Simulation summary

L12 Al3Sc(111) / 4 atomic planes of hcp Ti(0001) / L12 Al3Sc(111) junction, listed from the bottom up, matched at 1:4:1 surface cells, strained by up to 1%, close-packed rows parallel, the two leads aligned by r2SCAN (remark: this method missed its lab check; an idealized interface) → work of adhesion per unit area between titanium and the upper Al3Sc crystal 3.34 J/m²
pair of neutral B and Na atoms in vacuum, lowest electronic state found, relative to the separate atoms by scalar-relativistic LDA (remark: not checked against measurements) → interatomic potential at 2 Å -0.696 eV, interatomic potential at 2.2 Å -1.126 eV
gas-phase reaction W(OMe)6 + H2O → W(OH)(OMe)5 + MeOH by ωB97M-V//PBE0-D3(BJ) (remark: not checked against measurements) → reaction enthalpy at 298 K 14.9 kJ mol⁻¹, ΔG_rxn at 298 K and 1 bar 7 kJ mol⁻¹, ΔG_rxn at 500 K and 1 bar 0.0 kJ mol⁻¹, ΔG_rxn at 700 K and 1 bar -7 kJ mol⁻¹
MgO (magnesium monoxide), Se_O by r2SCAN with HSE06 band edges (remark: a charge may not be stable; an unsure finite-size correction; the carriers may be the host's own; the host's gap may be too narrow) → transition level (+4/+2) above E_v 0.28 eV, transition level (+4/+2) below E_c 6.25 eV
defect-pyrochlore NaNbO3, stress-free by r2SCAN+rVV10 (remark: not checked against measurements; the defect-pyrochlore cell is probably only metastable; the defect-pyrochlore cell's phonons weren't tested) → total energy referenced to the perovskite polymorph 684.4 meV per formula unit
SiH2F2* → SiH2F* + F* on the Si-terminated CoSi2(111) surface by harmonic transition-state theory on RPBE//rev-vdW-DF2 → lg(k_fwd/s⁻¹) at 200 °C 0.0, lg(k_fwd/s⁻¹) at 300 °C 2.0, lg(k_fwd/s⁻¹) at 400 °C 3.4, lg(k_rev/s⁻¹) at 300 °C, site-normalised, unit coverages 1.7, log10 γ at 300 °C, γ = reaction probability per gas-surface collision -14.2
a (100) superlattice of rutile TiO2 and ZrO2, 2 and 1 cation planes in turn, stress-free, space group Pnn2, the ideal rutile cell's axes by PBEsol (remark: not checked against measurements; the rutile cell can't hold a distortion that may lower it) → lattice parameter along the a axis 4.674 Å, unit-cell dimension b 4.671 Å, c-axis lattice constant 3.085 Å, volume per f.u. 33.67 Å^3
acid hydrolysis of the Si–C bond in the low-k organosilicate cluster model Si(CH3)2(OH)-CH3 by aqueous H3O⁺, 3 further explicit waters, etchant at 1 mol/L, dissociative path by DLPNO-CCSD(T)/CBS//B3LYP-D4 plus ωB97M-V/SMD solvation (remark: this method missed its lab check; the change with temperature is unreliable; probably too high, as the hydronium must stay beside the bond) → log10 of the pseudo-first-order Eyring rate constant per bond in s⁻¹ at 80 °C and 1 mol/L etchant -13.8, log10 of the pseudo-first-order Eyring rate constant per bond in s⁻¹ at 160 °C and 1 mol/L etchant -10.6
OH adsorbed on Si-terminated ZrSi2(021) (axes c < a < b) by rev-vdW-DF2 (remark: this method missed its lab check) → formation energy relative to H2O(g) and H2(g) -1.46 eV
the reaction CHNH* → HCN* + H* on Mo/Si-terminated tetragonal MoSi2(110) by RPBE//rev-vdW-DF2 (remark: not checked against measurements) → ΔE of reaction with adsorbates at infinite separation 0.34 eV
Al2O3 on the In-terminated InAs(001) surface, As atom (bonded to 4 In at 2.67 to 2.91 Å; 1.7 Å into the InAs from the interface) in a stack by r2SCAN ΔSCF on HSE06 geometries (remark: atoms' shifts narrowly missed their lab check; one small model of the interface) → ΔE_B(As 3d) referenced to the average line position inside the InAs 0.05 eV
Zn impurity at the Σ7 (21-30)[0001] symmetric tilt grain boundary in hexagonal close-packed Ru, one solute atom per 0.61 nm² by RPBE (remark: the same calculation in r2SCAN missed its lab check) → E_seg at the most favorable segregation site, relative to a substitutional site in bulk Ru (negative if bound) -0.92 eV
bare (0001) face of alpha-phase Al2O3, etch step (*Cl)2(*O)3AlCl → the surface without it + AlCl3(g) (AlCl3 leaving; once the site has reacted with 3 HCl), 1.37 nm² cell by r2SCAN+rVV10 (remark: the saddle covers only part of the step) → zero-point energy correction to the barrier height -0.01 eV
the aqueous cleavage of the Si-Si bond of Si(OH)3-SiH3 (a cluster model of silicon) by F⁻, 3 further explicit waters, etchant at 1 mol/L, associative path by PBE0-D3(BJ)/SMD//B3LYP-D4 (remark: this method missed its lab check) → Gibbs energy of activation at 25 °C taken as the largest increase from the reactants or any preceding minimum 51.3 kJ mol⁻¹, log10 of the pseudo-first-order Eyring rate constant per bond in s⁻¹ at 25 °C and 1 mol/L etchant 3.8
anatase titanium(IV) oxide (space group I4_1/amd), Br_O, with the pure elements as reservoirs by HSE06 (remark: an unsure finite-size correction; not checked against measurements) → E_form at the VBM (q = +7) -6.58 eV
Σ9 (114)[1-10] symmetric tilt grain boundary in bcc Nb by r2SCAN + Landauer transport (remark: this method missed its lab check; a lower structure may exist) → areal resistance 0.684 fΩ m², mean electron reflection probability 56.7 %, Landauer conductance per unit area 0.8298 ×10¹⁵ S/m²